First-principles data

When Sc<sub>3</sub>SnO (#221) is calculated with SevenNet-l3i5 (machine-learned potential), the energy of formation is -1.76 eV per atom.

We ran rev-vdW-DF2 on GaBN<sub>2</sub> (#39) (external pressure of 4 GPa) and found that its computed smallest direct gap is 3.309 eV.